Computed values

Formula, Space group, Theory, Result
YSiTe3, R-3, HSE, calculated band-gap energy 1.63 eV
Hf2OsCd, P4/nmm, r²SCAN, rigidity modulus 62 GPa; elastic modulus (E) 161 GPa
(10-14) Mo5N3 surface, P63/mmc, r²SCAN, surface energy per unit area 2.76 J m⁻²
AcBiO2Te, Cmcm, HSE, calculated minimum direct band gap 1.87 eV